First-principles data

formula	space group	system	method	remark	separation between the lead atom and each of its 3 nearest nitrogen atoms [angstrom]	spring constant along the Pb–N axis for each of the 3 nearest N atoms [eV/Å²]	Pb–N distance (4th nearest N atom) [angstrom]	k<sub>stretch</sub>(Pb–N) for the 4th nearest N [eV/Å²]
wurtzite AlN	P63mc	Pb on Al's site, charge +1	HSE06	from a small supercell, whose images affect the defect strongly	2.09	13.2	2.12	11.1